Calculated properties

Formula	Space group	Theory	Correction by AFQMC to the cohesive energy [eV per atom]
Al2BiP	I-42d, No. 122	AFQMC on cohesion (against r2SCAN+rVV10)	-0.04
MgGeTeO6	P-31c, No. 163	AFQMC on cohesion (against r2SCAN)	-0.02
NaBC	P6_3/mmc, No. 194	AFQMC on cohesion (against r2SCAN)	-0.12
NaGe2N3	Cmc2_1, No. 36	AFQMC on cohesion (against r2SCAN)	0.09
LiAs	P2_1/c, No. 14	AFQMC on cohesion (against r2SCAN)	0.05
Li2HgSnTe4	I-42m, No. 121	AFQMC on cohesion (against r2SCAN)	0.09
chalcopyrite-type ZnSiP2	-	AFQMC on cohesion (against r2SCAN+rVV10)	-0.11
Li2CaO2	P-3m1, No. 164	AFQMC on cohesion (against r2SCAN+rVV10)	-0.11
CuBSeS	Cc, No. 9	AFQMC on cohesion (against r2SCAN)	-0.01
Ca2SeBr2	P-3m1, No. 164	AFQMC on cohesion (against r2SCAN)	-0.05
Mg5CdO6	C2/m	AFQMC on cohesion (against r2SCAN)	-0.04
zinc-blende GaAs	F-43m, No. 216	AFQMC on cohesion (against r2SCAN)	0.08